{"compound": "pair of neutral Ag and Sb atoms in vacuum", "system": "lowest potential curve found, separated-atom asymptote set to zero", "method": "scalar-relativistic MP2", "remark": "not checked against measurements", "V(r = 2.2 Å) [eV]": -0.765, "V(r = 2.4 Å) [eV]": -1.414}
{"compound": "pair of neutral Si and P atoms in vacuum", "system": "lowest potential curve found, separated-atom asymptote set to zero", "method": "scalar-relativistic PBE0", "remark": "not checked against measurements", "V(r = 0.125 Å) [eV]": 10663.0, "V(r = 0.15 Å) [eV]": 7827.2, "V(r = 0.2 Å) [eV]": 4562.3, "V(r = 0.25 Å) [eV]": 2866.2, "V(r = 0.3 Å) [eV]": 1923.0, "V(r = 0.35 Å) [eV]": 1369.0}
{"compound": "an isolated pair of neutral Li and Tl atoms", "system": "lowest electronic state found, relative to the separate atoms", "method": "scalar-relativistic PBE0", "remark": "not checked against measurements", "V(r = 0.125 Å) [eV]": 9961.6, "V(r = 0.15 Å) [eV]": 7067.6, "V(r = 0.2 Å) [eV]": 3925.6, "V(r = 0.25 Å) [eV]": 2426.8, "V(r = 0.3 Å) [eV]": 1608.2, "V(r = 0.35 Å) [eV]": 1106.3}
{"compound": "pair of neutral S and V atoms in vacuum", "system": "lowest potential curve found, separated-atom asymptote set to zero", "method": "scalar-relativistic Hartree-Fock", "remark": "not checked against measurements", "V(r = 1.1 Å) [eV]": 46.53, "V(r = 1.2 Å) [eV]": 31.05, "V(r = 1.3 Å) [eV]": 20.72, "V(r = 1.4 Å) [eV]": 13.24, "V(r = 1.5 Å) [eV]": 8.071, "V(r = 1.6 Å) [eV]": 4.338}
{"compound": "pair of neutral La and Hf atoms in vacuum", "system": "lowest potential curve found, separated-atom asymptote set to zero", "method": "scalar-relativistic Hartree-Fock", "remark": "not checked against measurements", "V(r = 0.9 Å) [eV]": 489.2, "V(r = 1 Å) [eV]": 313.6}
{"compound": "an isolated pair of neutral Mo and Tl atoms", "system": "lowest electronic state found, relative to the separate atoms", "method": "scalar-relativistic r²SCAN", "remark": "not checked against measurements; lacks spin-orbit coupling, which matters here", "V(r = 1.1 Å) [eV]": 183.6, "V(r = 1.2 Å) [eV]": 121.7, "V(r = 1.3 Å) [eV]": 82.23, "V(r = 1.4 Å) [eV]": 56.01, "V(r = 1.5 Å) [eV]": 37.70, "V(r = 1.6 Å) [eV]": 25.21}
{"compound": "pair of neutral Ta and Ir atoms in vacuum", "system": "lowest potential curve found, separated-atom asymptote set to zero", "method": "scalar-relativistic r²SCAN", "remark": "not checked against measurements; lacks spin-orbit coupling, which matters here", "V(r = 1.1 Å) [eV]": 165.0, "V(r = 1.2 Å) [eV]": 98.30, "V(r = 1.3 Å) [eV]": 57.40, "V(r = 1.4 Å) [eV]": 31.91, "V(r = 1.5 Å) [eV]": 16.11, "V(r = 1.6 Å) [eV]": 6.414}
{"compound": "an isolated pair of neutral Co and La atoms", "system": "lowest electronic state found, relative to the separate atoms", "method": "scalar-relativistic MP2", "remark": "not checked against measurements", "V(r = 1 Å) [eV]": 133.3, "V(r = 1.1 Å) [eV]": 77.05, "V(r = 1.2 Å) [eV]": 43.77}
{"compound": "pair of neutral Kr and W atoms in vacuum", "system": "lowest potential curve found, separated-atom asymptote set to zero", "method": "scalar-relativistic Hartree-Fock", "remark": "not checked against measurements", "V(r = 0.8 Å) [eV]": 561.3, "V(r = 0.9 Å) [eV]": 353.0, "V(r = 1 Å) [eV]": 228.2}
{"compound": "pair of neutral C and Pd atoms in vacuum", "system": "lowest potential curve found, separated-atom asymptote set to zero", "method": "scalar-relativistic PBE0", "remark": "not checked against measurements", "V(r = 0.45 Å) [eV]": 770.2, "V(r = 0.5 Å) [eV]": 574.7, "V(r = 0.6 Å) [eV]": 325.7, "V(r = 0.7 Å) [eV]": 179.5, "V(r = 0.8 Å) [eV]": 98.45, "V(r = 0.9 Å) [eV]": 54.00}
{"compound": "an isolated pair of neutral Ne and Os atoms", "system": "lowest electronic state found, relative to the separate atoms", "method": "scalar-relativistic CCSD(T)", "remark": "not checked against measurements", "V(r = 0.25 Å) [eV]": 7266.6, "V(r = 0.3 Å) [eV]": 4651.3, "V(r = 0.6 Å) [eV]": 604.2, "V(r = 0.7 Å) [eV]": 342.3, "V(r = 0.8 Å) [eV]": 204.9}
{"compound": "pair of neutral Xe and Bi atoms in vacuum", "system": "lowest potential curve found, separated-atom asymptote set to zero", "method": "scalar-relativistic Hartree-Fock", "remark": "not checked against measurements; lacks spin-orbit coupling, which matters here", "V(r = 3.25 Å) [eV]": 0.735, "V(r = 3.5 Å) [eV]": 0.398, "V(r = 3.75 Å) [eV]": 0.214, "V(r = 4 Å) [eV]": 0.114}
{"compound": "pair of neutral Co and Re atoms in vacuum", "system": "lowest potential curve found, separated-atom asymptote set to zero", "method": "scalar-relativistic ωB97M-V", "remark": "not checked against measurements", "V(r = 0.3 Å) [eV]": 11008.7, "V(r = 0.35 Å) [eV]": 7266.5, "V(r = 0.4 Å) [eV]": 4899.2, "V(r = 0.45 Å) [eV]": 3414.0, "V(r = 0.5 Å) [eV]": 2446.2, "V(r = 0.6 Å) [eV]": 1312.7}
{"compound": "pair of neutral H and Li atoms in vacuum", "system": "lowest potential curve found, separated-atom asymptote set to zero", "method": "scalar-relativistic PBE0", "remark": "not checked against measurements", "V(r = 0.6 Å) [eV]": 11.86, "V(r = 0.7 Å) [eV]": 7.227, "V(r = 0.8 Å) [eV]": 4.018, "V(r = 0.9 Å) [eV]": 1.795, "V(r = 1 Å) [eV]": 0.268, "V(r = 1.1 Å) [eV]": -0.766}
{"compound": "pair of neutral Sr and Sb atoms in vacuum", "system": "lowest potential curve found, separated-atom asymptote set to zero", "method": "scalar-relativistic PBE0", "remark": "not checked against measurements", "V(r = 0.3 Å) [eV]": 11326.8, "V(r = 0.35 Å) [eV]": 7771.8, "V(r = 0.4 Å) [eV]": 5378.7, "V(r = 0.45 Å) [eV]": 3818.0, "V(r = 0.5 Å) [eV]": 2807.2, "V(r = 0.6 Å) [eV]": 1628.4}
{"compound": "an isolated pair of neutral Ni and Tc atoms", "system": "lowest electronic state found, relative to the separate atoms", "method": "scalar-relativistic CCSD(T)", "remark": "not checked against measurements", "V(r = 0.3 Å) [eV]": 7749.6, "V(r = 0.35 Å) [eV]": 5203.9, "V(r = 0.4 Å) [eV]": 3611.1, "V(r = 0.45 Å) [eV]": 2571.9, "V(r = 0.5 Å) [eV]": 1885.9, "V(r = 0.6 Å) [eV]": 1017.6}